First-principles data

distorted 1T-niobium ditelluride, Cd_Nb (site 2 of 2), 1 of 9 replaced
functional: r2SCAN
mean density of states in a window of roughly ±0.4 eV centred on EF: 0.512 states/eV per atom

Ti2TaZn in P4/mmm, (110) surface, 4.5 Å film
functional: r2SCAN
nearest-neighbor distance averaged over all atoms: 2.640 Å
film thickness measured between the outermost atomic centers: 2.285 Å
closest atom–atom distance: 2.619 Å

GaAl3BAs5 in Imm2
functional: PET-MAD-S 1.6 (machine-learned potential)
volume: 21.0 A^3/atom

TiMnTe4 in P-3m1, neutral Ti-on-Te antisite (next to 3 Mn), 24-atom cell, from the pure elements
functional: r²SCAN+rVV10
remark: doubtful
E_f: 1.19 eV

Au5Ga2Ge2 in C2/m, Si_Ga, 1 of 6 replaced
functional: PBEsol
remark: doubtful: it relaxed to a cell whose proportions differ from the given one's by over 8%
substitutional energy: 0.51 eV

Pd3Ni3Ag2AuIn6 in R3
functional: PBEsol
computed energy gap: 0.00 eV

AlSiP3 (001) surface in Pnma, t_film = 9.1 Å
functional: HSE03
electron affinity: 4.78 eV

Na2Cd2AsP in P-4m2
functional: LDA
ΔE_mix vs. F-43m NaCdAs and F-43m NaCdP: 2.989 meV atom⁻¹